## InGaZnO4 quenched into the amorphous state at 3 K ps⁻¹, O atom (bonded to 1 In, 1 Ga and 1 Zn; 2.55 Å from the defect) at an O vacancy (charge +2; the missing O was bonded to 2 In, 1 Ga and 1 Zn; nearest metals Zn at 2.0 Å, In at 2.4 Å, Ga at 2.6 Å, In at 2.8 Å and Zn at 3.2 Å)
HSE06 on r2SCAN geometries results
remark: such values missed their lab check; a learned potential made the glass
¹⁷O quadrupolar coupling constant C_Q: 6.20 MHz

## (-111) facet of monoclinic HfO2 bearing 2.3 terminal and 6.9 bridging chlorine atoms per square nanometer, MoCl5 adsorbed, 1.31 nm² periodic slab, gas held at 10 Pa
transition-state theory on r2SCAN+rVV10 results
remark: not checked against measurements; includes the strain of a crowded layer
log10 of the equilibrium fractional coverage by the intact molecule at 250 °C, ignoring reactions: -8.6

## HfCp2Cl2 adsorbed on bare Cu(111), coverage 1.14 per nm², intact
r2SCAN+rVV10 results
E_def(surface): 0.04 eV
adsorbate distortion energy: 0.05 eV
adsorbate-surface interaction energy relative to the deformed fragments: -1.01 eV
ΔE_c,nl on adsorption (nonlocal dispersion term): -0.66 eV

## lanthanum- and aluminum-doped Pca2_1 Hf0.5Zr0.5O2 with the two dopants on 6.25% and 6.25% of the cation sites respectively and 3.12% of the O sites vacant for charge compensation, σ = 0, Hf14Zr14La2Al2O62 SQS (one configuration), monodomain, direction 1 = longest axis, direction 3 = +P defined from the fluorite structure
LDA results
remark: not checked against measurements; the polar phase is strongly distorted
e33: -1.88 C m⁻²
e31: 2.70 C m⁻²
e32: -2.70 C m⁻²
e15: 0.11 C m⁻²
e24: 1.04 C m⁻²